Simulation summary

Crystal; Symmetry; System; Theory; Remark; Result
bare tungsten(110); -; "reaction Mo(MeCp)(CO)2(NO) → Mo(MeCp)(CO)(NO)* + CO* (Mo(MeCp)(CO)2(NO) = dicarbonyl(methylcyclopentadienyl)(nitrosyl)molybdenum) at a full inhibitor layer of acetic acid (bound by AcOH → C2H3O2* + ½ H2; 7.4 per nm²), less one molecule per cell,, supercell area 1.48 nm², p_gas = 10 Pa"; transition-state theory on r2SCAN+rVV10; "not checked against measurements; from a constrained structure, not a true saddle; other bonds change too; the inhibitors move aside, over an unknown barrier; the top may be a constrained point on the way into the layer; with estimated vibrations"; "log10 of the net turnover frequency in s⁻¹ at 150 °C, neglecting competing reactions -28.3; log10 of the net turnover frequency in s⁻¹ at 250 °C, neglecting competing reactions -23.9; log10 of the net turnover frequency in s⁻¹ at 350 °C, neglecting competing reactions -20.8"
oxygen interstitial (O_i) in amorphous In-Ga oxide with In:Ga = 1:2; -; at a site where it relaxes in charge state 0 to a peroxide ion, with O–Ga bonds of 1.88 and 2.12 Å on one O and 2.00 and 2.01 Å on the other; hybrid DFT (HSE06); "a learned potential made the glass; not checked against measurements, and a related check on crystals missed; a single hole may be bound too weakly; one site in one model; includes a lasting rearrangement of the glass"; effective two-electron correlation energy (U_eff) -0.01 eV
an O vacancy near the interface of Si4O5N2 on Si(001); -; 0.3 Å into the amorphous Si4O5N2 from interface 1, total charge 0, reaction: Si-Si + NH3 → Si-NH2 + H-Si; RPBE; "one path at one site in one model; an end point may not be fully relaxed; more than one step, with one saddle converged; not checked against measurements"; "activation energy of the forward reaction 2.06 eV; activation energy for the reverse reaction, Ea,r 2.40 eV"
splitting of the Ge-Ge bond by aqueous F⁻ in the GeH2(OH)-GeH3 cluster representing germanium; -; associative attack at 1 molar etchant, with 3 more water molecules included explicitly; r2SCAN-D4/SMD//B3LYP-D4; "this method missed its lab check; no saddle was found, so a constrained structure stands in for it; in ωB97M-V/SMD it lies below a neighboring minimum, so is no barrier from that side"; G(TS3, Ge-O forming) − G(separated reactants) at 25 °C 106.8 kJ mol⁻¹
*CHCHCHCHC → *CHCCHCHC + *H on theta-CuAl2(001) (Al-terminated); -; -; r2SCAN+rVV10//rev-vdW-DF2; the same calculation in rev-vdW-DF2 missed its lab check; activation energy (Ea) relative to the adsorbed reactant state 0.54 eV
amorphous HfO2 with 6.7 OH per nm²; -; "reaction C4H12NSi* + H2O → C4H13NOSi + H* at a full inhibitor layer of bis(dimethylamino)dimethylsilane (bound by SiMe2(NMe2)2 + H* → SiC4H12N* + C2H7N; 1.7 per nm²), 1.19 nm² cell, gas at 10 Pa"; transition-state theory on HSE06-D3(BJ)//r2SCAN+rVV10; "r2SCAN+rVV10 missed its lab check on layers' densities and losses; one patch of a glass that a learned potential made; the saddle covers only part of the step; with estimated vibrations"; "log10 of the net turnover frequency in s⁻¹ at 150 °C, neglecting competing reactions -11.6; log10 of the net turnover frequency in s⁻¹ at 250 °C, neglecting competing reactions -9.3; log10 of the net turnover frequency in s⁻¹ at 350 °C, neglecting competing reactions -7.7; log10 of the net turnover frequency in s⁻¹ at 450 °C, neglecting competing reactions -6.5"
initially clean monoclinic ZrO2(-111) with 10.5 O per nm² each replaced by 2 F; -; removal of one surface atom as ZrF4(g), surface unit cell of 1.33 nm²; rev-vdW-DF2//r2SCAN+rVV10; "not checked against measurements; a rebuilt layer, which a real surface needn't reach; an upper bound"; lowest removal energy found among the sites, with any ligands supplied by the surface 1.85 eV
zincblende BP; #216; C in an interstitial position (C(i)); r2SCAN with HSE06 band edges; a lower state may be missing; "highest stable charge state 1 e; lower limit of the stable charge states -1 e"